Simulation summary

Ba2Zn3Ga4Al (P-4m2) by DFT (r2SCAN) → mean interband ε″ (800–2500 nm) 23